First-principles data

compound	space group	case	method	mean nearest-neighbour distance [Å]	film thickness t from the outermost nuclear positions [Å]	shortest interatomic distance [Å]
Cs2LiIrBr6	P-3m1, no. 164	(11-20) surface plane, 11.2 Å film	DFT-HSE06	2.724	11.05	2.485